First-principles data

PBE predicts that neutral v_Te in paratellurite (tellurium dioxide) (O-rich case, periodic cell with 24 atoms) (remark: doubtful: it includes the strain energy of another functional's geometry) has a formation energy of 4.00 eV.
PBE gives a trigonal CoGe6NiRu(11-20) slab [P3m1, No. 156] (6.1-Å-thick slab) a density of states within about 0.2 eV of the Fermi level of 0.587 states/eV per atom.
PBEsol gives a (001) surface slab of AsCo2Ga (film thickness ~9 Å, plane indexed on the ordered lattice, Ni replacing the outermost Co atoms) a work function of 4.67 eV.
LDA gives As substituting for Ge (next to 4 Ge) in Ge3C [P-3m1] (1 in 24) (remark: doubtful: it includes the strain energy of another functional's geometry) a substitution energy of 0.44 eV.
PBE0@PBE gives a (110) film of InP (about 8 Å thick, with N for the outermost P) an electron affinity of 4.81 eV.
PBE gives an orthorhombic calcium plumbate(010) slab [Pbam, No. 55] (14.9-Å-thick slab) an ionization energy of 5.13 eV.
PBE predicts that a two-dimensional (2D) nanosheet of indium monosulfide has an electron affinity of 4.65 eV.
PBEsol gives a monoclinic F2HNa3(001) slab [C2/m, No. 12] (6.3-Å-thick slab) (remark: doubtful: it includes the strain energy of another functional's geometry) a surface energy of 0.39 J/m2.
PBEsol predicts that Bi_Sn in rhombohedral barium hexafluorostannate [R-3, No. 148] (substitution level 1/4) has a calculated widest gap near the Fermi level of 3.190 eV and a calculated gap between filled and empty levels of 0.000 eV.
PBE predicts that neutral v_In (next to 8 Ta) in hexagonal In5Ta6 [P63/mmc, No. 194] (Ta-rich case, periodic cell with 44 atoms) has a formation energy of 2.51 eV.
r2SCAN+rVV10 gives a two-dimensional (2D) nanosheet of rhombohedral GeSb2Se2Te2 [R3m, No. 160] (2 layers thick) (remark: doubtful) an electron affinity of 4.62 eV.
PBEsol gives Sn substituting for Al in AlPO4 [I-4] (1 in 5) a calculated widest gap near the Fermi level of 3.041 eV and a calculated gap between filled and empty levels of 0.362 eV. When undoped AlPO4 (phase not stated) is measured, the optical gap is 8.1 eV.